First-principles data

1. a single Cl adatom on bare β-Si3N4(0001): r²SCAN+rVV10 (remark: not checked against measurements; a lower site may have been missed; the adatom is metastable, as it's lower once it enters or rearranges the surface; the surface is metastable, as it has a lower form) adsorption energy from the free atom (negative if bound) -3.300 eV
2. zinc-blende GaP, chromium on the gallium site (Cr_Ga), in its lowest form at each charge: HSE06 hybrid DFT (remark: not checked against measurements) relaxation volume (charge -1, Fermi level at the valence band top) 2.9 Å³, relaxation volume (charge -1, Fermi level at the conduction band bottom) 6.1 Å³, slope of the formation energy with tensile biaxial strain in the (001) plane (charge -1, Fermi level at the valence band top, minimum over orientations) -79 meV/%, slope of the formation energy with tensile biaxial strain in the (001) plane (charge -1, Fermi level at the valence band top, maximum over orientations) 13 meV/%, slope of the formation energy with tensile strain under uniaxial stress along [110] (charge -1, Fermi level at the valence band top, minimum over orientations) -39 meV/%, slope of the formation energy with tensile strain under uniaxial stress along [110] (charge -1, Fermi level at the valence band top, maximum over orientations) 6 meV/%
3. an extra Ag atom in amorphous Zr2Al2O7, charge -1, mean over cells' lowest sites: r2SCAN meta-GGA (remark: this method missed its lab check; a learned potential made the glass; charge or spin leaves the guest in some cells) distance from Ag to its nearest atom 2.29 Å
4. a free-standing (-111) film of 6 cation layers cut from monoclinic (P21/c) ZrO2, with 2 H2O taken up on each face, doped with 2 Al for Zr and 1 O vacancy per 44 Å² cell, dopants in the second cation layer: r²SCAN+rVV10 (remark: not checked against measurements) solution energy (taking up corundum and giving off monoclinic ZrO2) 1.102 eV per Al